Simulation summary

Q: What does HSE12 give for a two-dimensional (2D) nanosheet of rhombohedral ordered Hf0.25Zr0.75S2 (space group R-3m) (1L)?
A: The ionization potential is 7.27 eV.

Q: What does PBEsol+D3(BJ) give for a (010)-oriented orthorhombic ordered Mg0.5Zn0.5Te surface (space group Pna2_1) (4.4 Å thick layer)?
A: The ionization potential is 5.82 eV.

Task: estimate the BEEF-vdW result for the (11-20) surface of SrCaZn2Si2 (space group P-3m1) (10.5 Å film).
Answer: ionization potential 3.75 eV

Task: estimate the GGA-PBEsol result for neutral antisite platinum on the selenium sublattice (site 3 of 4) in a sheet of Hf2PtSe4Te2 (27-atom host supercell) (remark: doubtful).
Answer: ionization potential 4.88 eV

Task: estimate the HSEsol result for P substituting for S (next to 1 Cr and 2 In) in a sheet of InCrS3 (1 in 12) (remark: doubtful).
Answer: ionization potential 6.44 eV

Task: estimate the mTASK result for a two-dimensional (2D) nanosheet of orthorhombic ordered W0.5Mo0.5S1.5Se0.5 (space group Pmc2_1) (2-layer stack) (remark: doubtful).
Answer: ionization potential 5.77 eV

Q: What does DFT-LDA give for a (11-20)-oriented trigonal ordered Cd0.25Zn0.75S0.5Te0.5 surface (space group P3m1) (8.3 Å thick layer)?
A: The ionization potential is 5.74 eV.

Q: What does WC give for the (11-20) surface plane of hexagonal indium monobismuthide (InBi) (space group P6_3mc) (7.1 Å thick layer)?
A: The ionization potential is 4.42 eV.

Task: estimate the HSE06 hybrid DFT result for a (001)-oriented tetragonal Cs2PbCl2Br2 surface (space group I4/mmm) (8.9 Å thick layer).
Answer: ionization potential 5.51 eV

Task: estimate the r2SCAN+D3(BJ)-ATM result for a (100)-oriented monoclinic ZrSnS4 surface (space group P2_1) (12.5 Å thick layer).
Answer: ionization potential 6.76 eV

Task: estimate the GGA-PBEsol result for a (010)-oriented monoclinic In3GaNAs3 surface (space group Cm) (6.0 Å thick layer).
Answer: ionization potential 5.05 eV

Q: What does r2SCAN meta-GGA give for a (111)-oriented vacancy-ordered double perovskite caesium zirconium chloride surface (12.0 Å thick layer)?
A: The ionization potential is 7.16 eV.

Task: estimate the GGA-PBEsol result for the (100) surface plane of orthorhombic trilead tetraoxide (Pb3O4) (space group Pbam) (10.2 Å thick layer).
Answer: ionization potential 6.12 eV

Q: What does HISS give for a (11-20)-oriented rhombohedral ordered Cd0.5Zn0.5S0.75Se0.25 surface (space group R3m) (4.0 Å thick layer)?
A: The ionization potential is 6.95 eV.

Q: What does GGA-PBEsol give for a (11-20) slab of ZnAlPS (~13 Å thick, indexed on the ordered crystal's axes, outermost P replaced by N)?
A: The ionization potential is 5.40 eV.

Task: estimate the DFT-LDA result for a (11-20) film of Ca2AgAuAs2 (about 9 Å thick).
Answer: ionization potential 4.20 eV